First-principles data

compound  space group  theory  remark  alloy formation enthalpy from the P4/mmm parent compounds Cu2RhAl3 and Cu2RhTi3 [meV per atom]
tetragonal AlTi5Rh2Cu4  I4mm  MACE-MPA-0 (machine-learned potential)  doubtful: the cell and its end members may not have kept one structure  -32.53